Computed values

1. YSi2 (P6/mmm): HISS calculated band gap 0.00 eV [lab value: YSi2 (phase not stated): band gap 0 eV (metallic, no gap)]
2. Ta5V (Cmmm), +2.25% biaxial strain in the (010) plane: HISS average volume per atom 17.7 Å^3/atom
3. Ti3Mn (Immm): HSE06 lowest optical phonon frequency at Γ (imaginary shown as negative) 84.88 cm^-1
4. TaMn4Os (F-43m): r2SCAN (remark: without LO-TO splitting) highest Γ-point phonon frequency 284 cm^-1